DFT (LDA) gives a neutral Sn vacancy (V_{Sn}) in ordered Si0.5Ge0.25Sn0.25 in R3m (52-atom cell) a density of states within about 0.4 eV of the Fermi level of 0.173 states/eV per atom.
DFT (LDA) gives the (110) surface of beta-Y2Si2O7 in C2/m (10.7 Å film) an electron affinity of 2.23 eV.